Crystal	Symmetry	Functional	Result
Sr2Cr2F10·H2O	Cmce	r2SCAN+U	calculated density 3.93 g/cm3; E_hull (compound itself excluded from the hull) -19 meV per atom
SrPtGe₃	I4mm	DFT-r2SCAN	calculated density 8.07 g/cm3; E_hull (compound itself excluded from the hull) -25 meV per atom; cohesive energy (E_coh) 4.48 eV/atom; DOS(EF) 0.30 per eV per atom